First-principles data

When InNi3(311) in Pm-3m, no. 221 (4.4 Å film) is calculated with DFT (PBEsol), the surface energy is 1.7 J m-2. When Se-site As (AsSe) (site 3 of 3) in ordered LiTaSe1.5S0.5 in P3m1, no. 156 (1 in 12) is calculated with HSE06 hybrid DFT, the substitution energy E_sub is 1.2 eV. When a (11-20) thin film of BeRb4P2 (about 9 Å thick (on the ordered crystal's own axes)) is calculated with r2SCAN meta-GGA, the CBM depth below vacuum is 1.9 eV. We ran DFT (PBEsol) on a (010) thin film of InCuS2 (about 8 Å thick (on the ordered crystal's own axes), with Te for the outermost S) and found that its CBM depth below vacuum is 4.2 eV. When As-site N (NAs) in NiAs-type AlAs (1 in 24) is calculated with PET-MAD-S 1.6 (machine-learned potential), the substitution energy E_sub is 0.0 eV. When NiPt3Ta in C2/c, no. 15 is calculated with SevenNet-0 (machine-learned potential), the heat of formation is -0.6 eV atom⁻¹. When neutral Mg on the Au site (MgAu) (site 2 of 5) in Au14MnMg in P4/mmm, no. 123 (32-atom cell) is calculated with r2SCAN meta-GGA, the N(E) within ~0.4 eV of EF is 0.301 states/eV per atom, the spin polarization P close to the Fermi level is -8.67 %, the net spin magnetic moment per cell is 9.256 μB and the maximum local spin moment is 4.475 μB. We ran r2SCAN meta-GGA on the (11-20) surface of SrMgAu2Zn2 in P-3m1 (4.5 Å film) and found that its calculated energy gap is 0.0 eV. We ran DFT (PBEsol) on Au3AgGeSb3 in Pm-3m, no. 221 and found that its heat of formation is 0.0 eV atom⁻¹. When neutral Ni on the Ca site (NiCa) in In2Ni4LaCa in Pmm2, no. 25 (32-atom cell) is calculated with DFT (PBEsol), the N(E) within ~0.4 eV of EF is 0.797 states/eV per atom. We ran HSE06 hybrid DFT on a neutral vacant In site (VIn) (site 2 of 2) in ordered Sc0.375In0.375Ga0.25N in P2/m, no. 10 (32-atom cell) (remark: doubtful) and found that its net spin magnetic moment per cell is 3 μB. We ran DFT (PBEsol) on V2Ti2CN3(11-20) in R-3m, no. 166 (4.4 Å film) and found that its surface energy is 3.0 J m-2.